Q: What does DFT-PBEsol give for a P_S center (next to 3 La and 3 Y) in La₅Y₃S₈ (space group R-3m) (with 6.25% phosphorus)?
A: The computed gap between filled and empty levels is 0.000 eV.

Task: estimate the DFT-HSE06 result for Cd substituting for Cu in Cu2ZnSnSe4 (space group I-42m) (1 in 8).
Answer: computed gap between filled and empty levels 0.000 eV